Calculated properties

We ran r2SCAN+rVV10 on PrLa<sub>3</sub>K<sub>4</sub>Se<sub>8</sub> (space group R-3m) and found that its energy spacing of the two uppermost valence bands is 0.00 eV. We ran DFT-r2SCAN on Tl2Zr(AsO4)2 (space group P-3) and found that its energy spacing of the two uppermost valence bands is 0.00 eV.